DFT results

crystal & system & method & closest C···W contact, C of the molecule to W of the surface [Å] & elevation of the precursor's Hf above the highest non-hydrogen atom of the undisturbed layer [Å] & Bader charge of the adsorbate [e] \\
\hline
bare W(110) & (cyclopentadienyl)tris(dimethylamido)hafnium adsorbed on a full inhibitor layer of N,N-dimethylaniline (bound by PhNMe2 → C8H10N* + ½ H2; 2.0 per nm²), less one molecule per cell,, 1.48 nm² cell & r2SCAN+rVV10 & 2.15 & 1.0 & -1.19 \\